Calculated properties

compound  space group  case  functional  remark  result
rutile GeO2  P4_2/mnm, no. 136  O monovacancy adjacent to an As substitutional on Ge (V_{O}–As_{Ge}), charge -1, atom: O with 2 Ge at 1.85 to 1.86 Å and 1 As at 2.01 Å, 2.0 Å from the defect  r²SCAN ΔSCF  such values missed their lab check  core-level O 1s binding-energy shift (relative to the perfect crystal) -0.94 eV; initial-state part of the O 1s shift (relative to the perfect crystal) -0.69 eV; final-state (screening) part of the O 1s shift (relative to the perfect crystal) -0.25 eV
monoclinic HfO2(001) between TiN(111) electrodes  -  O atom (bonded to 3 Hf at 2.02 to 2.20 Å; 2.4 Å from the defect's centre; 3.2 Å into the monoclinic HfO2(001) from the electrode's outer plane) at an O vacancy (0.9 Å outside the electrode's outer plane) in a stack  PBEsol ΔSCF on r²SCAN geometries  atoms' shifts narrowly missed their lab check; one small model of the interface  core-level O 1s binding-energy shift (relative to the same atom without the defect) 0.11 eV; initial-state part of the O 1s shift (relative to the same atom without the defect) 0.24 eV; final-state (screening) part of the O 1s shift (relative to the same atom without the defect) -0.13 eV
HfO2/SiO2 bilayer on (001)-oriented Si0.75Ge0.25 epitaxially strained to the Si lattice  -  O atom (bonded to 1 H at 0.98 Å, 1 Si at 1.70 Å and 1 Hf at 2.19 Å; bonded to the added H; 2.3 Å into the amorphous SiO2 from the SiO2/HfO2 interface nearest the channel's lower face) at interstitial H (charge +1; 2.8 Å into the amorphous SiO2 from the SiO2/HfO2 interface nearest the channel's lower face) in a stack  r²SCAN ΔSCF on HSE06 geometries  atoms' shifts narrowly missed their lab check; one small model of the interface; the alloy is an ordered stand-in  core-level O 1s binding-energy shift (relative to the same atom without the defect) 3.07 eV
ZrO2 on Al2O3 (both amorphous)  -  O atom (bonded to 2 Al at 1.73 to 1.76 Å with an angle of 115°; 3.3 Å from the defect's centre; 4.7 Å into the amorphous Al2O3 from the other interface) at an O vacancy (charge 0; 5.2 Å into the amorphous Al2O3 from the interface) in a stack  r²SCAN ΔSCF on HSE06 geometries  atoms' shifts narrowly missed their lab check; one small model of the interface  core-level O 1s binding-energy shift (relative to the same atom without the defect) -0.05 eV
monoclinic HfO2(010) between W(110) electrodes  -  O atom (bonded to 1 Si at 1.86 Å and 3 W at 2.09 to 2.31 Å; bonded to the added Si; 1.4 Å outside the electrode's outer plane) at Si on Hf's site (2.8 Å into the monoclinic HfO2(010) from the electrode's outer plane) in a stack  LAK ΔSCF on r²SCAN geometries  atoms' shifts narrowly missed their lab check; one small model of the interface; includes a wider rearrangement of the stack; atoms move off their sites  core-level O 1s binding-energy shift (relative to the same atom without the defect) 0.42 eV
GeO2 on (001) germanium  -  O atom (bonded to 2 Ge at 1.72 to 1.73 Å with an angle of 158°; 3.6 Å from the defect's centre; 2.9 Å into the amorphous GeO2 from the interface) at a Ge dangling bond (backed by two Ge and one O) with added F (charge 0; 0.1 Å into the Ge from the interface) in a stack  PBEsol ΔSCF on HSE06 geometries  atoms' shifts narrowly missed their lab check; one small model of the interface  core-level O 1s binding-energy shift (relative to the mean line inside the amorphous GeO2 without the defect) -0.17 eV; initial-state part of the O 1s shift (relative to the mean line inside the amorphous GeO2 without the defect) -0.21 eV; final-state (screening) part of the O 1s shift (relative to the mean line inside the amorphous GeO2 without the defect) 0.04 eV
interface model of monoclinic HfO2(001) on a-SiO2  -  O atom (bonded to 4 Hf at 2.08 to 2.29 Å; 2.5 Å from the defect's centre; 2.5 Å into the monoclinic HfO2 from the interface) at an O vacancy (charge 0; 3.4 Å into the monoclinic HfO2 from the interface) in a stack  r²SCAN ΔSCF on HSE06 geometries  atoms' shifts narrowly missed their lab check; one small model of the interface  core-level O 1s binding-energy shift (relative to the mean line inside the monoclinic HfO2 without the defect) 0.55 eV
amorphous In-Ga-Zn oxide (In:Ga:Zn = 1:4:1)  -  O atom (neighbours Ga at 1.86 Å (which has 4 O), In at 2.07 Å (5 O), In at 2.08 Å (6 O); 2.48 Å from the defect) at interstitial H (charge -1; as H on metal; nearest metals In at 1.7 Å, Ga at 2.6 Å, In at 2.7 Å, Ga at 2.8 Å and Zn at 2.8 Å)  LAK ΔSCF on r²SCAN geometries  not checked against measurements; a learned potential made the glass; usually not the lowest form at this charge; without the cell's charged background, about 0.2 eV higher per unit of positive charge  core-level O 1s binding-energy shift (relative to its element's mean in the defect-free film) -0.24 eV